## cubic In2O3, interstitial P atom, in the q = +5 charge state
HSE06 results
remark: rough, as an atom is too loosely held to be harmonic
radial force constant of the shortest P–O pair: 33.8 eV/Å²
P–O stretching force constant for the 2nd to 4th nearest O atoms: 30.9 eV/Å²